formula	case	functional	remark	result
bond scission in SiF4* giving SiF3* + F* on Si-terminated tetragonal MoSi2(112) after adsorption of an additional 7.3 Si atoms nm⁻²	supercell area of 1.24 nm²	harmonic transition-state theory on rev-vdW-DF2	this method missed its lab check on clean surfaces' barriers; the surface itself rearranges; the layer rearranges into a lower form than its reference; the search may have missed a lower arrangement of the layer	log10 of the reverse rate coefficient in s⁻¹ per surface site at 300 °C, for unit coverages of the reacting species 1.6
the reaction SiF2I2* → SiFI2* + F* on Si-terminated tetragonal WSi2(112)	-	harmonic transition-state theory on RPBE//rev-vdW-DF2	the surface itself rearranges; a lower path, on which other bonds change too, may exist	log10 of the reverse rate coefficient in s⁻¹ per surface site at 300 °C, for unit coverages of the reacting species -7.0
the reaction H2* → 2 H* on Mo(110) precovered with 8.0 H per nm²	1.12 nm² cell	harmonic transition-state theory on r2SCAN+rVV10//rev-vdW-DF2	the same calculation in rev-vdW-DF2 missed its lab check on clean surfaces' barriers	log10 of the reverse rate coefficient in s⁻¹ per surface site at 300 °C, for unit coverages of the reacting species 4.2; log10(sr) at 300 °C, with sr the reactive sticking coefficient without blocking by the layer 0.0
CH3CHCH2* → CH2CHCH2* + H* on Rh(111) precovered with 9.9 CO/nm²	supercell area of 1.01 nm²	harmonic transition-state theory on RPBE//rev-vdW-DF2	-	log10 of the reverse rate coefficient in s⁻¹ per surface site at 300 °C, for unit coverages of the reacting species 8.8
reaction Ti(CH3)Cl3* + Si* → Ti(CH3)Cl2* + SiCl* on Si-terminated C49-TiSi2(021) (axes a < c < b)	-	harmonic transition-state theory on r2SCAN+rVV10//rev-vdW-DF2	the same calculation in rev-vdW-DF2 missed its lab check on barriers; the surface itself rearranges	log10 of the reverse rate coefficient in s⁻¹ per surface site at 300 °C, for unit coverages of the reacting species -1.5
Ir(C2H5)Cl2* + H* → IrCl2* + C2H6* on Ir(111)	-	harmonic transition-state theory on RPBE//rev-vdW-DF2	a bond is so stretched that an adsorbate may be little more than its pieces	log10 of the reverse rate coefficient in s⁻¹ per surface site at 300 °C, for unit coverages of the reacting species 2.9
SiIOCH3* → CH3O* + SiI* on Si-terminated TaSi2(10-12)	-	harmonic transition-state theory on r2SCAN+rVV10//rev-vdW-DF2	the same calculation in rev-vdW-DF2 missed its lab check on barriers	log10 of the reverse rate coefficient in s⁻¹ per surface site at 300 °C, for unit coverages of the reacting species 7.0
BF3* dissociation to BF2* + F* at the (0001) surface of ruthenium	-	harmonic transition-state theory on RPBE//rev-vdW-DF2	-	log10 of the reverse rate coefficient in s⁻¹ per surface site at 300 °C, for unit coverages of the reacting species 10.6; reactive sticking coefficient at 300 °C (log10) -13.3
surface reaction TiH(CH3)Cl2* → Ti(CH3)Cl2* + H* on the Al-terminated γ-TiAl(110) surface	-	harmonic transition-state theory on RPBE//rev-vdW-DF2	may include the slab's own magnetism	log10 of the reverse rate coefficient in s⁻¹ per surface site at 300 °C, for unit coverages of the reacting species 8.9
WCl5* + Si* → WCl4* + SiCl* on W(110)	-	harmonic transition-state theory on RPBE//rev-vdW-DF2	only an estimate, as no saddle converged	log10 of the reverse rate coefficient in s⁻¹ per surface site at 300 °C, for unit coverages of the reacting species 1.3
dissociation of adsorbed MoO(NH3)Cl4 into adsorbed MoO(NH2)Cl4 and H on Mo/N-terminated β-Mo2N(001)	-	harmonic transition-state theory on r2SCAN+rVV10//rev-vdW-DF2	the same calculation in rev-vdW-DF2 missed its lab check on barriers; may include the slab's own magnetism; a much lower path may exist	log10 of the reverse rate coefficient in s⁻¹ per surface site at 300 °C, for unit coverages of the reacting species -7.4
*SiI2N(C(CH3)(NCH3))(CH3) → *Me-amd + *SiI2 on NiSi(111) (Ni/Si-term.)	Me-amd: N,N'-dimethylacetamidinate	harmonic transition-state theory on optB88-vdW//rev-vdW-DF2	the same calculation in rev-vdW-DF2 missed its lab check on barriers; the surface itself rearranges; a bond is so stretched that an adsorbate may be little more than its pieces; only an estimate, as no saddle converged	log10 of the reverse rate coefficient in s⁻¹ per surface site at 300 °C, for unit coverages of the reacting species 5.5